Calculated properties

hexagonal SrP (space group P-62m) by DFT (r2SCAN) → net moment 0.00 μB/atom
open-framework elemental silicon (Si24) by DFT (r2SCAN) → lattice thermal conductivity in its best direction at 300 K by the Boltzmann equation in r2SCAN 92.00 W/(m K)
PbIn8O8 (space group Fm-3m) by DFT (r2SCAN) → width of the hyperbolic range of photon energy 0.00 eV, chroma C* 33, lightness L* 53, redness a* 30, yellowness b* -14, least plasma energy over polarisations 2.74 eV
hexagonal ScZrTc3Ru (space group P6_3mc) by DFT (r2SCAN) → shear modulus 56 GPa, Young's modulus 154 GPa